Computed values

orthorhombic Y<sub>2</sub>Zr<sub>2</sub>Ir<sub>4</sub>AlGa (C222, no. 21) | WC (remark: doubtful: it includes the strain energy of another functional's geometry) | alloy formation enthalpy from the I-4m2 parent compounds YZrIr<sub>2</sub>Al and YZrIr<sub>2</sub>Ga 0.685 meV/atom